DFT results

Sn2Pt2TiZr [Pm, No. 6] by r2SCAN shifted to the HSE06 gap → refractive index at 41° from [001] at a wavelength of 589 nm 6.13, n (λ = 589 nm, E at 22° to a) 6.24, n (E ∥ b, λ = 589 nm) 6.26
SnSr2S3F2 [Pnma, No. 62] by r2SCAN shifted to the HSE06 gap → refractive index for 589 nm light polarised parallel to the a-axis 2.17, n (E ∥ b, λ = 589 nm) 2.28, nc(589 nm) 2.12